First-principles data

We ran DD-RSH-CAM on the point defect I_S in hexagonal β-CuCNS (1 in 8) and found that its calculated energy gap between occupied and unoccupied states is 2.522 eV, its total spin moment ms of the cell is 1 Bohr magnetons and its maximum atom-resolved spin moment is 0.417 Bohr magnetons.

When the point defect Br_Te in Th3P4-type La₃Te₄ (1 in 16) is calculated with PBEsol, the ΔE_sub is -0.04 eV.

We ran HSE06 on BaCuAs (P213) and found that its atomic volume is 25.6 Å^3/atom.

When LaIr₂Ga₂ (P4/nmm, tetragonal) is calculated with PBEsol, the atomic volume is 18.7 Å^3/atom.

As measured, Cu2CdSiS4 (orthorhombic, Pmn21) has a band gap of 2.45 eV. We ran SCAN+rVV10 on Cu2CdSiS4 (I-42m) and found that its calculated smallest valence-to-conduction band gap at the same k-point is 1.302 eV.

We ran r2SCAN on the point defect V_Ti⁰ (site 2 of 7) in Ti₁₃Co₂ (P1̄, triclinic) (30-atom cell, Ti-rich) and found that its ΔEf is 1.34 eV.

We ran PBEsol on a (001) film of CuBiO3 (about 13 Å thick (on the ordered crystal's own axes)) and found that its a-axis lattice constant is 5.156 Å, its lattice parameter b is 6.223 Å, its nearest-neighbor distance averaged over all atoms is 1.896 Å and its thickness between the outermost atoms is 11.11 Å.

We ran HISS on the (110) Tl₂Cu₂SnSe₄ surface (Fmm2, orthorhombic) (12.0 Å film) and found that its calculated E_gap is 1.57 eV.

When the point defect In_As⁰ in cubic indium monoarsenide (F4̄3m, cubic) (32-atom cell, As-rich) is calculated with MACE-MPA-0 (machine-learned potential), the ΔEf is 1.93 eV.

When the point defect Ge_Sb in La₃Mn₂Sb₃O₁₄ (R3̄m, rhombohedral) (1 in 6) is calculated with HISS (remark: doubtful: the run may have ended in a false, metastable or unconverged electronic or spin state), the calculated max. energy gap near EF is 1.909 eV, the calculated energy gap between occupied and unoccupied states is 0.000 eV and the maximum atom-resolved spin moment is 4.307 Bohr magnetons.

We ran PBEsol on Sr3Ca4Zn (P4/mmm) (remark: without LO-TO splitting) and found that its maximum zone-center phonon frequency (no LO-TO splitting) is 178 cm^-1.

When MgCo4Ga3 (R-3m) is calculated with MS-B86bl, the DOS within ~0.4 eV of EF is 0.342 states/eV per atom.

We ran HSE06 on the point defect V_Ga⁰ (10-fold site) in CaPdGa₁₁ (P1̄, triclinic) (26-atom cell, from the pure elements) (remark: doubtful: it includes the strain energy of another functional's geometry) and found that its ΔEf is -0.16 eV.

When the point defect Sc_Ta in TaMn₂Ga (P4/mmm, tetragonal) (1 in 8) is calculated with MACE-MPA-0 (machine-learned potential) (remark: doubtful: it relaxed to a cell whose proportions differ from the given one's by over 8%), the ΔE_sub is 0.28 eV.

We ran PBEsol on Rb4Mg4Bi3As (I4mm) and found that its atomic volume is 33.5 Å^3/atom.

We ran HSE06 on a thin (100)-oriented layer of AuAg₄In (about 13 Å thick (on the ordered crystal's own axes), with Ni for the outermost Ag) and found that its DOS within ~0.2 eV of EF is 0.278 states/eV per atom.